(100)-oriented Ir2Ti2Y surface [I4/mmm], film thickness 4.2 Å
functional: r2SCAN+SOC
density of states within about 0.2 eV of the Fermi energy: 1.026 states/eV per atom

Y5ScAl4 [P4/mmm]
functional: r2SCAN+SOC
density of states within about 0.2 eV of the Fermi energy: 0.640 states/eV per atom

(100)-oriented Pd3Se surface [Cmcm], film thickness 7.7 Å
functional: r2SCAN+SOC
density of states within about 0.2 eV of the Fermi energy: 0.523 states/eV per atom

(010)-oriented CaMg2Rh surface [Pnma], film thickness 11.7 Å
functional: r2SCAN+SOC
remark: doubtful
density of states within about 0.2 eV of the Fermi energy: 0.453 states/eV per atom

In2SSeTe [Cm], sheet, 3 layers
functional: r2SCAN+D3(BJ)
density of states within about 0.2 eV of the Fermi energy: 0.111 states/eV per atom

AuBa2O4 [I4/mmm]
functional: DFT-PBEsol
density of states within about 0.2 eV of the Fermi energy: 0.101 states/eV per atom
Hill-averaged shear modulus GH: 49.74 GPa
polycrystalline Young's modulus (Hill): 129.7 GPa
stiffness matrix element C11: 206.8 GPa
stiffness matrix element C12: 60.70 GPa
stiffness matrix element C13: 60.56 GPa

Hf2Ti2Se5Te3 [Pm], sheet, 3 layers
functional: HSE06+D3(BJ)
density of states within about 0.2 eV of the Fermi energy: 0.147 states/eV per atom

(010)-oriented Mo11Ti surface [Cmmm], film thickness 19.9 Å
functional: DFT-HSE06
density of states within about 0.2 eV of the Fermi energy: 0.486 states/eV per atom

(110)-oriented AlIrMn2 surface [F-43m], film thickness 4.1 Å
functional: r2SCAN+rVV10
density of states within about 0.2 eV of the Fermi energy: 0.536 states/eV per atom
spin polarization near the Fermi level: -10.10 %
maximum site-projected spin moment: 4.208 μ_B

V3Cu2 [I4/mmm], (001) surface, 6.9 Å film
functional: DFT-r2SCAN
density of states within about 0.2 eV of the Fermi energy: 1.202 states/eV per atom

Mo4Nb [I4/m]
functional: r2SCAN-L
density of states within about 0.2 eV of the Fermi energy: 0.533 states/eV per atom

Y5SiSe5 [C2/m], (100) surface, 6.1 Å film
functional: DFT-PBEsol
density of states within about 0.2 eV of the Fermi energy: 0.316 states/eV per atom